Calculated properties

r²SCAN+rVV10 predicts that the reaction In-O + HF → In-F + H-O of one molecule with one In-O bond in amorphous In2O3 (at one 2.14 Å bond picked as typical, with the attacked In bonded to 6 O, and the leaving O to 3 In at angles of 100° and 118° to the bond, in the product) (remark: a learned potential made the glass; other bonds change too; the molecule falls apart with no barrier; the attacked bond doesn't fully break) has a Bader atomic charge Q of the attacked indium centre of 1.98 e, an AIM charge on the departing oxygen atom of -1.31 e, a Bader charge q of the F from the incoming molecule of -0.81 e and a net Bader charge on the transferring H of 0.65 e.